First-principles data

Within r²SCAN, Rb2UF6 (P-62m) (remark: doubtful; without LO-TO splitting) is found to have a highest optical phonon frequency at Γ of 451 cm^-1.